DFT results

Formula & Space group & Case & Method & Result \\
\hline
TaSi2 & P4/nmm, no. 129 & - & WC & density of states N(E) averaged over approximately E_F ± 0.2 eV 0.337 states/eV per atom \\
PtCu & P4/nmm & - & SG4 & density of states N(E) averaged over approximately E_F ± 0.2 eV 0.829 states/eV per atom; Fermi-surface average of v_F 4.204 10⁵ m/s; direction-averaged Drude plasma frequency 6.597 eV; in-plane Drude plasma frequency 7.249 eV; intraband plasma energy for polarisation parallel to the c axis 5.046 eV; orientation-averaged ρλ product 7.311 10⁻¹⁶ Ω m² \\
Pd3ScMg2 & P4/mmm, no. 123 & -1.5% uniaxial strain along [110] & sX-LDA & density of states N(E) averaged over approximately E_F ± 0.2 eV 0.356 states/eV per atom \\
In4PSb3 & R3m, no. 160 & -3% biaxial strain in the (0001) plane & PBEsol & density of states N(E) averaged over approximately E_F ± 0.2 eV 0.051 states/eV per atom; E(ε) − E(0) 17.93 meV per atom; mean in-plane stress (negative in compression) -3.085 GPa \\
Au3Ag & Pmm2 & - & PBEsol & density of states N(E) averaged over approximately E_F ± 0.2 eV 0.316 states/eV per atom; Fermi-surface average of v_F 11.01 10⁵ m/s; direction-averaged Drude plasma frequency 8.233 eV; orientation-averaged ρλ product 9.049 10⁻¹⁶ Ω m² \\
NiB4 & R-3m & - & LDA & density of states N(E) averaged over approximately E_F ± 0.2 eV 0.179 states/eV per atom \\
Mo5Nb2Ti & I4/mmm, no. 139 & - & WC & density of states N(E) averaged over approximately E_F ± 0.2 eV 0.749 states/eV per atom \\
Al3Ni5 & Cmmm, no. 65 & - & optB88-vdW & density of states N(E) averaged over approximately E_F ± 0.2 eV 0.509 states/eV per atom \\